DFT results

Tl2ZnSiSe4 [I-42m]; r2SCAN+rVV10; net magnetization: 0.00 μB per atom